First-principles data

monoclinic LaSbS3 [#14]; r²SCAN+rVV10; static dielectric constant: 16.8
orthorhombic disilicon dinitride oxide [#36]; r²SCAN+rVV10; static dielectric constant: 5.9; vs experiment: static permittivity 6.1 (orthorhombic, ceramic, sintered with Li2O additive)
rhombohedral Cr3MoO6 [#146]; r²SCAN+U, with HSE06's ε∞; static dielectric constant: 10.8
GaMoO4 [I41md]; r²SCAN+U, with HSE06's ε∞; static dielectric constant: 27.0
tetragonal Zn5SeS4 [#82]; r²SCANh; static dielectric constant: 8.4
ZnAlPS [R3m]; HSEsol; static dielectric constant: 9.0
monoclinic CaLaCrTiO6 [#4]; r²SCAN+U, with HSE06's ε∞; static dielectric constant: 57.1
tetragonal LaVO4 [I41/amd]; r²SCAN; static dielectric constant: 12.0
LiAlTe2 [I-42d]; HSE; static dielectric constant: 7.6
orthorhombic YMoO3 [#62]; r²SCAN+U, with HSE06's ε∞; static dielectric constant: 18.8
tetragonal In2SeS2 [#109]; r²SCAN+rVV10; static dielectric constant: 7.7
orthorhombic NaSi2N3 [#36]; r²SCAN; static dielectric constant: 8.0
hexagonal InAlO3 [#194]; HSEsol; static dielectric constant: 9.7
FeSi-type ruthenium monosilicide; r²SCAN0; static dielectric constant: 31.3
orthorhombic strontium zinc oxide [#26]; HSE; static dielectric constant: 10.9
rhombohedral Bi4Te3S3 [#160]; r²SCAN+rVV10; static dielectric constant: 65.0